Computed values

According to r2SCAN + T-matrix and Boltzmann transport, P on Zn's site in zinc-blende ZnSe [F-43m] (charge +1, no free-carrier scattering, 1e20 defects/cm³, 300 K, relaxation-time approximation) (remark: this method missed its lab check on dopants that give free carriers; the defect's scattering is probably a little low) has a phonon frequency (below which 50% of the heat is carried) of 1.9 THz and a phonon mean free path (below which 50% of the heat is carried) of 48 nm.
According to HSE06 (partly with r2SCAN force constants) + T-matrix and Boltzmann transport, Br on O's site in beta-Ga2O3 [C2/m] (threefold (two octahedral Ga neighbors) O site, charge +1, no free-carrier scattering, 1e20 defects/cm³, 300 K, relaxation-time approximation) (remark: the same calculation in r2SCAN missed its lab check on dopants that give free carriers; the defect's scattering is probably a little low) has a phonon frequency (below which 50% of the heat is carried) of 2.1 THz and a phonon mean free path (below which 50% of the heat is carried) of 73 nm.